Computed values

MoRh3Ga2 (P4/mmm, No. 123) / hybrid DFT (HSE06) / lowest zone-centre optic mode frequency (negative when imaginary) 98.61 1/cm
ZnCd2S2Se (P1) / DFT (PBEsol) / lowest zone-centre optic mode frequency (negative when imaginary) 25.35 1/cm
Rb2LiScF6 (Fm-3m, No. 225) / N12 / lowest zone-centre optic mode frequency (negative when imaginary) 96.80 1/cm / average high-frequency dielectric constant 2.228 / isotropically averaged refractive index n(λ → ∞) 1.493 / linear birefringence (e-ray index minus o-ray index) 0.000
BaPbS2 (Pm, No. 6) / PET-OMAD-S (machine-learned potential) / lowest zone-centre optic mode frequency (negative when imaginary) 47.62 1/cm
ordered RbGaSi0.5Ge0.5 (P-6m2, No. 187), +1% isotropic strain within the (0001) plane / DFT (r2SCAN) / lowest zone-centre optic mode frequency (negative when imaginary) 44.30 1/cm
PtSe (P4_2/mmc, No. 131) / PET-OMAD-S (machine-learned potential) / lowest zone-centre optic mode frequency (negative when imaginary) 86.78 1/cm
HgSbAs (P3m1) / rev-vdW-DF2 / lowest zone-centre optic mode frequency (negative when imaginary) 52.29 1/cm
WC-type niobium nitride, -3% strain applied along the [11-20] axis / vdW-DF3-opt2 / lowest zone-centre optic mode frequency (negative when imaginary) 527.2 1/cm